{"compound": "amorphous InZnO_x (In/Zn = 1/5)", "system": "Zn atom (bonded to 4 O; 3.13 Å from the defect) at interstitial H (charge -1; as H on metal; nearest metals Zn at 1.7 Å, Zn at 1.9 Å, Zn at 2.3 Å, Zn at 2.6 Å and Zn at 3.1 Å)", "method": "r²SCAN", "remark": "not checked against measurements; a learned potential made the glass; usually not the lowest form at this charge; without the cell's charged background, about 0.2 eV higher per unit of positive charge; with the core hole its sign may differ", "Zn 1s XPS binding energy shift (initial-state approximation) referenced to the mean of all Zn sites in the defect-free film [eV]": 0.23, "change in the atom's initial-state Zn 1s binding energy on introducing the defect [eV]": 0.08}
{"compound": "conversion of HF and Ge(SiH3)(OSiH3)3 to GeF(OSiH3)3 and SiH4 in an aqueous medium", "system": "purely implicit solvation in pure water, undissociated molecules at 1 M", "method": "ωB97M-V/SMD//B3LYP-D4", "remark": "checked against only a few measurements; the continuum hydrates HF too weakly", "Gibbs free energy of reaction at 25 °C [kJ mol⁻¹]": -37.3, "electronic reaction energy [kJ mol⁻¹]": -23.6}
{"compound": "fcc rhodium (111) surface beneath a thin melt-quenched layer of Al2O3", "system": "50 atoms/nm² layer, averaged over 2 samples, 100 Å² surface cell", "method": "r²SCAN + Boltzmann transport", "remark": "this method missed its lab check; a learned potential made the layer", "1 - p (0 for a specular surface)": 0.823, "surface-scattering contribution to the resistivity–thickness product per surface, thick-film limit [μΩ cm nm]": 4.27}
{"compound": "arsenic–tin neutral-atom pair in isolation", "system": "lowest electronic state found, relative to the separated-atom limit", "method": "scalar-relativistic PBE0", "remark": "not checked against measurements", "interatomic potential energy U(r) at r = 1.3 Å [eV]": 47.31, "interatomic potential energy U(r) at r = 1.4 Å [eV]": 30.34, "interatomic potential energy U(r) at r = 1.5 Å [eV]": 19.04, "interatomic potential energy U(r) at r = 1.6 Å [eV]": 11.40, "interatomic potential energy U(r) at r = 1.8 Å [eV]": 2.783, "interatomic potential energy U(r) at r = 2 Å [eV]": -0.898}